Formula  Case  Method  Remark  Result
asymmetric 48.9° grain boundary (1 -4 0)/(-10 -2 7) (Σ51) in L12 Zr3Al  -  PBEsol + Landauer transport  the same calculation in r2SCAN missed its lab check on pure metals' clean boundaries; may depend on the cell's size  resistance–area product (RA) 2.99 fΩ m²; average reflection probability R for electrons incident from the (1 -4 0) grain 60.8 %; average reflection probability R for electrons incident from the (-10 -2 7) grain 60.1 %; Landauer–Büttiker conductance per unit area 0.2025 ×10¹⁵ S/m²
β-Si<sub>3</sub>N<sub>4</sub>(0001) termination carrying 6.0 NH<sub>2</sub> + 6.0 NH per nm²  I atom (bonded to Hf; accepting 2 H bonds from N; one of 4 alike) of intact adsorbed HfI4, coverage = 0.67/nm2  HSE06 ΔSCF on r²SCAN+rVV10 geometries  not checked against measurements  I 3d5/2 CLS vs. Hf-bonded I in gas-phase HfI<sub>4</sub> -2.90 eV